First-principles data

Formula & Symmetry & Theory & Bulk modulus [GPa] \\
\hline
Sn₃CaTe₄ & P4/mmm & r2SCAN+rVV10 & 45 \\
CdSnSbP & Cc & r2SCAN+rVV10 & 55 \\